DFT results

Within vdW-DF-cx, W substituting for Mo in MoPt2Si3 [Pmc21] (1 in 4) (remark: doubtful: it includes the strain energy of another functional's geometry) is found to have a substitution energy of 0.5 eV.
Within r2SCAN+D3(BJ)-ATM, a carbon-for-selenium substitution (6-fold site) in titanium selenide (Ti3Se4) [P63/m] (1 in every 16 substituted) is found to have a substitution energy of 2.2 eV.
Ba substituting for La in La2AgF8 [C2/m] (1 in 6) was studied in PBEsol, where its substitution energy equals 3.9 eV.
A lithium-for-gallium substitution (site 1 of 3) in intermetallic Zr3Ga5 [Cmcm] (1 in every 20 substituted) was studied in MACE-MPA-0 (machine-learned potential), where its substitution energy equals 0.7 eV.